PBE+D3(BJ) gives CuSnO2 (space group P4mm) (+3% uniaxial strain along [001]) (remark: doubtful) a strain energy of -0.272 meV per atom. Stillinger-Weber (force field) gives a nanosheet of S₂W (+0.5% uniaxial strain along a shortest lattice vector) a strain energy of 0.269 meV per atom and an in-plane uniaxial stress (+ tensile, − compressive) of 0.607 N/m. DFT-PBEsol predicts that BaSrMg4Bi4 (space group P-3m1) (+2.4% uniaxial strain along [1-100], other dimensions held) has a computed lowest direct bandgap of 0.266 eV. As measured, Se2Sn (P-3m1) has an electron mass of 2.9 m_e (trigonal, density-of-states). DFT (LDA) gives CdI2-type Se₂Sn an average electron effective mass of 0.29 m0. PBEsol+U predicts that HfO₃Pb (space group I4/m) has an average electron effective mass of 0.39 m0. DFT (r2SCAN) predicts that Cd₅MgS₃Se₃ (space group P3m1) has a hole conductivity effective mass (directional harmonic mean) of 0.412 m0, a Hill-averaged shear modulus GH of 16.49 GPa, an isotropic Young's modulus in the Voigt–Reuss–Hill (VRH) scheme of 45.00 GPa, an elastic stiffness constant C11 of 82.89 GPa and an elastic stiffness constant C12 of 44.06 GPa. DFT (LDA) gives AlAsBiGa (space group I2₁2₁2₁) a computed energy band gap of 0.00 eV. DFT-PBE gives C₂IrY (space group Amm2) a crystallographic density Dx of 9.245 g/cc, an average nearest-neighbour interatomic distance of 1.878 angstrom, a unit-cell parameter a of 3.603 angstrom, a b of 4.636 angstrom, a c lattice constant of 6.563 angstrom and an average of the 4 shortest interatomic distances from the Ir site of 2.099 angstrom. PET-OMat-S+D3(BJ) (machine-learned potential) gives CsHgBr3 (space group P63mc) a relative energy vs. the Pm3̄m polymorph of -4.02 meV per atom. Experiment gives Al0.2Ga0.8As (alloy, F-43m) a band gap of 1.7 eV (film, host layers of quantum well solar cell). hybrid DFT (HSE06) predicts that AlAs₅Ga₄ (space group I4̄) (-1.6% biaxial strain in the (001) plane) has a computed lowest direct bandgap of 1.667 eV. DFT-PBE predicts that LaSnAlTiO6 (space group F-43m) (+2% uniaxial strain along [111]) (remark: doubtful: the cell's symmetry or starting geometry may have kept it from a lower structure) has a hole conductivity effective mass (directional harmonic mean) of 0.890 m0, a strain energy of 3.750 meV per atom and a longitudinal stress in uniaxial tension (+) or compression (−) of 5.440 GPa. PET-MAD-S 1.6 (machine-learned potential) gives LaO₃Y (space group P3m1) (at 5 GPa) a volume per atom of 14.4 Å³/atom. optB88-vdW predicts that a nanosheet of MoS₄Zr (+2.4% biaxial strain in its plane) (remark: doubtful: the gap is so narrow that the bands may be crossed or inverted) has a computed lowest direct bandgap of 0.226 eV. optB86b-vdW gives AuNi₂TiZn₂ (space group P4mm) (-2.4% biaxial strain in the (100) plane, other dimensions held) a computed energy band gap of 0.00 eV. PET-OMAD-S (machine-learned potential) gives CN₂Nb₂Ta (space group P6̄m2) a frequency of the lowest Γ-point optical mode (negative values denote imaginary frequencies) of 122.4 cm⁻¹. DFT (r2SCAN) predicts that VNbN2 (space group P-3m1) has a mean density of states in a window of roughly ±0.2 eV centred on EF of 0.421 states/eV per atom and a mean Fermi velocity ⟨vF⟩ of 2.829 10⁵ m/s.